First-principles data

## underdense amorphous InGaZnO4 of density 5.24 g/cm³, O atom (bonded to 2 In and 2 Zn; 3.53 Å from the defect) at interstitial H (charge +1; as a hydroxyl; nearest metals Zn at 2.5 Å, Zn at 2.6 Å, Zn at 2.6 Å, In at 2.7 Å and In at 3.2 Å)
r2SCAN results
remark: such values missed their lab check; a learned potential made the glass; includes a lasting rearrangement of the glass
¹⁷O NMR quadrupolar coupling parameter C_Q: -1.57 MHz
η (EFG): 0.69